DFT results

Formula, System, Functional, Remark, E_seg relative to a substitutional site in bulk TiSi₂ (negative if bound) [eV]
Si substituting for Ti at the (113) twin boundary in C54 TiSi2, "substituting on the most open Ti site, one antisite atom per 0.72 nm², with a the shortest axis and c the longest", DFT (r2SCAN), not checked against measurements; the antisite atom relaxes over 1 Å off that site, -1.78